DFT results

SrPtF₆ (Fm-3m) was studied in HSE06, where its computed band gap equals 4.92 eV.
MnS6F2 (C2/m) (-2.4% biaxial strain in the (010) plane) was studied in M11, where its largest spin moment on one atom equals 4.780 μB.